First-principles data

1. InGaZnO<sub>4</sub> in the amorphous state, O atom (bonded to 1 In and 2 Ga; 2.91 Å from the defect) at an O vacancy holding two H (charge 0; as one H on metal and a hydroxyl; the missing O was bonded to 3 In; nearest metals In at 2.0 Å, In at 2.1 Å, In at 2.3 Å, Zn at 3.0 Å and Zn at 3.2 Å): r²SCAN (remark: not checked against measurements; a learned potential made the glass; it may ionize in a larger cell; includes a lasting rearrangement of the glass; with the core hole its sign may differ) initial-state O 1s binding-energy shift (relative to its element's mean in the defect-free film) 0.46 eV, initial-state O 1s binding-energy shift (relative to the same atom without the defect) -0.03 eV